MS0 gives MoSi2-type AlAu₂ [I4/mmm, tetragonal] (remark: doubtful: it includes the strain energy of another functional's geometry) an E_f of -0.5 eV/atom. When AlAu2 (γ) is measured, the formation enthalpy is -104.7 kJ/mol, or -0.3617 eV/atom. GGA-PBEsol gives the (010) surface of CoPt3Ni2 [Cmmm] (11.4 Å film) a magnetic moment of 0.7 μB per atom. r²SCAN predicts that orthorhombic Cu₂GeS₂Te [Imm2, orthorhombic] has a hole eff. mass (directional harmonic avg.) of 0.240 m₀. GGA-PBEsol predicts that a rhombohedral intermetallic Ti₂TaMo₂(0001) slab [R3̄m, rhombohedral] (4.6 Å slab) has a density of electronic states g(E) within roughly 0.2 eV on either side of the Fermi level of 0.985 states/eV per atom. r²SCAN gives cubic intermetallic ZrAuZn₂ [Fm3̄m, cubic] an E_f of -0.3 eV/atom. HISS predicts that a hexagonal intermetallic Cu₃Sn(101̄0) slab [P6₃/mmc, hexagonal] (4.8 Å slab) has a vacuum work function of 4.4 eV. SOGGA predicts that a sheet of triclinic MnTa₂F₁₂ (manganese tantalum fluoride) [P1̄, triclinic] (2 monolayers) has an electron affinity (EA) of 4.2 eV. HSE gives a (101̄0)-oriented surface of hexagonal Y₂PtAs₂ (yttrium platinum arsenide) [P6₃mc, hexagonal] (14.7 Å slab) a density of electronic states g(E) within roughly 0.2 eV on either side of the Fermi level of 0.355 states/eV per atom.